{"formula": "RhSbSe", "sg": "P213, No. 198", "xc": "a photodiode's simulation (drift-diffusion, with HSE06's gap and AMSET on r2SCAN's bands)", "photodiode bandwidth [GHz]": 7.63, "bandwidth-efficiency product [GHz]": 7.63, "saturation current density [A/cm²]": 985.9, "quantum efficiency at 780 nm [%]": 100}
{"formula": "AsS2", "sg": "P21, No. 4", "xc": "a photodiode's simulation (drift-diffusion, with HSE06's gap and AMSET on r2SCAN's bands)", "remark": "for evenly absorbed light, since the calculation absorbs none", "photodiode bandwidth [GHz]": 1.80, "saturation current density [A/cm²]": 339.9}
{"formula": "wurtzite ZnS", "sg": "P63mc", "xc": "a photodiode's simulation (drift-diffusion, with HSE06's gap and AMSET on r2SCAN's bands)", "remark": "for evenly absorbed light, since the calculation absorbs none", "photodiode bandwidth [GHz]": 15.07, "saturation current density [A/cm²]": 4834.6}
{"formula": "Cd3TeSe2", "sg": "Fdd2, No. 43", "xc": "a photodiode's simulation (drift-diffusion, with HSE06's gap and AMSET on r2SCAN's bands)", "photodiode bandwidth [GHz]": 13.95, "bandwidth-efficiency product [GHz]": 13.95, "saturation current density [A/cm²]": 979.6, "quantum efficiency at 670 nm [%]": 100}